DFT results

We ran r2SCAN+rVV10 on a neutral Sb atom on Si's site in clean Si(001)-2×1, strained by +3.0% in its plane (2.51 nm² cell) (remark: a bare dimer is flat rather than buckled in some state; on this stretched face a flat dimer may be lower; the reference has a trapped carrier, so it depends on that one's depth) and found that its mean length of the Sb atom's bonds to the host (in the second atomic layer) is 2.62 Å, its mean length of the Sb atom's bonds to the host (in the third atomic layer (between the dimer rows)) is 2.63 Å, its mean length of the Sb atom's bonds to the host (in the fourth atomic layer (between the dimer rows)) is 2.62 Å, its mean length of the Sb atom's bonds to the host (in the fourth atomic layer (under a dimer row)) is 2.60 Å, its mean length of the Sb atom's bonds to the host (in the sixth atomic layer) is 2.59 Å and its mean length of the Sb atom's bonds to the host (in the ninth atomic layer) is 2.59 Å.